DFT results

formula  symmetry  theory  result
Rh2Pt8Sn  C2/m  r²SCAN  states at the Fermi level per eV per atom of its element (Rh 4d) 1.68; states at the Fermi level per eV per atom of its element (Pt 5d) 0.93; states at the Fermi level per eV per atom of its element (Sn 5s) 0.071; states at the Fermi level per eV per atom of its element (Sn 5p) 0.13
ZrRh  Pnma  r²SCAN  states at the Fermi level per eV per atom of its element (Zr 4d) 0.49; states at the Fermi level per eV per atom of its element (Rh 4d) 0.15
ScPt2Sn  Cmcm  r²SCAN  states at the Fermi level per eV per atom of its element (Sc 3d) 0.30; states at the Fermi level per eV per atom of its element (Pt 5d) 0.19; states at the Fermi level per eV per atom of its element (Sn 5s) 0.048; states at the Fermi level per eV per atom of its element (Sn 5p) 0.31
Ca8Ag2Ga  Cm  r²SCAN  states at the Fermi level per eV per atom of its element (Ca 3d) 0.44; states at the Fermi level per eV per atom of its element (Ag 4d) 0.018; states at the Fermi level per eV per atom of its element (Ga 4s) 0.020; states at the Fermi level per eV per atom of its element (Ga 4p) 0.68
MgZnMn4S8  C2/m  r²SCAN  states at the Fermi level per eV per atom of its element (Zn 3d) 0.006; states at the Fermi level per eV per atom of its element (Mn 3d) 0.096; states at the Fermi level per eV per atom of its element (S 3p) 0.072
MgMn4P2  Cmmm  r²SCAN  states at the Fermi level per eV per atom of its element (Mn 3d) 0.38; states at the Fermi level per eV per atom of its element (P 3p) 0.047
Mg6Ga5Sn  Cmmm  r²SCAN  states at the Fermi level per eV per atom of its element (Ga 4s) 0.088; states at the Fermi level per eV per atom of its element (Ga 4p) 0.42; states at the Fermi level per eV per atom of its element (Sn 5s) 0.073; states at the Fermi level per eV per atom of its element (Sn 5p) 0.36
RuPt2  Cmcm  r²SCAN  states at the Fermi level per eV per atom of its element (Ru 4d) 1.36; states at the Fermi level per eV per atom of its element (Pt 5d) 0.94